{"compound": "Ru", "space_group": "P63/mmc", "system": "in shear on (11-22) along [-1-123], other stresses relaxed", "method": "r2SCAN meta-GGA", "normal strain εn across the shear plane at γ = 1.4% [%]": 0.0, "normal strain εn across the shear plane at γ = 3.5% [%]": 0.1, "normal strain εn across the shear plane at γ = 7% [%]": 0.6}
{"compound": "RuSi", "space_group": "Pm-3m", "system": "in shear on (123) along [11-1], other stresses relaxed", "method": "r2SCAN meta-GGA", "remark": "past the first instability in r2SCAN", "normal strain εn across the shear plane at γ = 14% [%]": 4.5, "normal strain εn across the shear plane at γ = 17.5% [%]": 6.2, "normal strain εn across the shear plane at γ = 21% [%]": 8.0, "normal strain εn across the shear plane at γ = 24.5% [%]": 9.9, "normal strain εn across the shear plane at γ = 28% [%]": 11.7}
{"compound": "ScAl3", "space_group": "Pm-3m", "system": "L1₂ structure, shear on (111) along [-1-12], all other stresses relaxed", "method": "r2SCAN meta-GGA", "remark": "past the first instability in r2SCAN", "normal strain εn across the shear plane at γ = 21% [%]": 5.2, "normal strain εn across the shear plane at γ = 24.5% [%]": 6.4, "normal strain εn across the shear plane at γ = 28% [%]": 7.7, "normal strain εn across the shear plane at γ = 31.5% [%]": 9.0, "normal strain εn across the shear plane at γ = 35% [%]": 10.5}
{"compound": "GaSb", "space_group": "F-43m", "system": "under a constant hydrostatic tension of 2 GPa, in shear on (111) along [11-2], other stresses relaxed, stress and strain counted from the hydrostatic state", "method": "r2SCAN meta-GGA", "normal strain εn across the shear plane at γ = 42% [%]": -1.5, "normal strain εn across the shear plane at γ = 45.5% [%]": -2.0}